Simulation summary

cubic ordered Sr0.25Ca0.75O (space group Pm-3m, cubic), lutetium substitutional on strontium (LuSr), 1 in 4; HSE06 hybrid DFT; calculated max. energy gap near E_F 5.000 eV; calculated HOMO-LUMO energy gap ΔE_HL 0.000 eV
triclinic Nb2Ag5ZnS8 (space group P1, triclinic), close pair; DFT (PBEsol) (remark: doubtful: the moment doesn't fit the electron count, so bands are partly filled on this k-mesh); calculated max. energy gap near E_F 1.192 eV; calculated HOMO-LUMO energy gap ΔE_HL 0.000 eV
rhombohedral AgNCO (space group R-3, rhombohedral); BLYP+D3; calculated max. energy gap near E_F 2.665 eV; calculated HOMO-LUMO energy gap ΔE_HL 2.665 eV
zinc-blende CdSe (space group F-43m), Ru substituting for Cd, 1 in 16; DFT (PBEsol) (remark: doubtful: the moment doesn't fit the electron count, so bands are partly filled on this k-mesh); calculated max. energy gap near E_F 0.335 eV; calculated HOMO-LUMO energy gap ΔE_HL 0.000 eV [observed: undoped CdSe (sphalerite, F-43m): band gap = 1.7 eV (300 K, direct)]
Fr2AsCl5 (space group I4mm), Br substituting for Cl (site 2 of 2), 1 in 20; r²SCAN+rVV10; calculated max. energy gap near E_F 3.447 eV; calculated HOMO-LUMO energy gap ΔE_HL 3.447 eV
hexagonal InK6Te4Cl (space group P63mc, hexagonal), antimony substitutional on tellurium (SbTe) (4-fold site), 1 in 8; HSE06 hybrid DFT; calculated max. energy gap near E_F 1.800 eV; calculated HOMO-LUMO energy gap ΔE_HL 0.000 eV; net spin magnetic moment per cell 1 μ_B; largest local spin magnetic moment μ_spin 0.396 μ_B
rhombohedral GaCuSi2O6 (space group R3, rhombohedral), neutral antisite gallium on the copper sublattice (GaCu), 40-atom cell; DD-PBE0 (remark: doubtful); calculated max. energy gap near E_F 2.148 eV
wolframite-type scandium orthotantalate, aluminum substitutional on scandium (AlSc), 1 in 4; HSE06 hybrid DFT; calculated max. energy gap near E_F 5.631 eV; calculated HOMO-LUMO energy gap ΔE_HL 5.631 eV
triclinic K2B2S7 (space group P-1, triclinic), neutral potassium vacancy defect (VK), 44-atom cell; DFT-LDA (remark: doubtful: the moment doesn't fit the electron count, so bands are partly filled on this k-mesh); calculated max. energy gap near E_F 2.237 eV; calculated HOMO-LUMO energy gap ΔE_HL 0.000 eV
Ga2Al2P3Sb (space group C2), neutral P-on-Al antisite, 32-atom cell; r2SCAN meta-GGA; calculated max. energy gap near E_F 0.334 eV; calculated HOMO-LUMO energy gap ΔE_HL 0.169 eV
tetragonal ZnCs3H5 (space group I4/mcm, tetragonal); HSE06 hybrid DFT; calculated max. energy gap near E_F 3.704 eV; calculated HOMO-LUMO energy gap ΔE_HL 3.704 eV
Ba3NiO4 (space group R-3c), N substituting for O (next to 6 Ba), 1 in 16; HSE06 hybrid DFT; calculated max. energy gap near E_F 1.671 eV; calculated HOMO-LUMO energy gap ΔE_HL 1.671 eV; net spin magnetic moment per cell 9 μ_B; largest local spin magnetic moment μ_spin 1.529 μ_B
rhombohedral HgCd6S5Se2 (space group R3m, rhombohedral), neutral sulfur vacancy defect (VS) (site 5 of 5), 42-atom cell; DFT (PBEsol); calculated max. energy gap near E_F 0.435 eV; calculated HOMO-LUMO energy gap ΔE_HL 0.435 eV
trigonal Pb3SSeTe (space group P3m1, trigonal); N12-SX; calculated max. energy gap near E_F 1.062 eV; calculated HOMO-LUMO energy gap ΔE_HL 1.062 eV
orthorhombic AuKRbSb (space group Ama2, orthorhombic), neutral potassium vacancy defect (VK), 32-atom cell; DFT-LDA; calculated max. energy gap near E_F 0.963 eV; calculated HOMO-LUMO energy gap ΔE_HL 0.000 eV
tetragonal gadolinium orthovanadate (space group I41/amd, tetragonal), bromine substitutional on oxygen (Br_O), 1 in 24; HSE06 hybrid DFT (remark: doubtful); calculated max. energy gap near E_F 2.462 eV